First-principles data

HfCl4 [P2/c]; GLLB-SC; computed electronic band gap 6.4 eV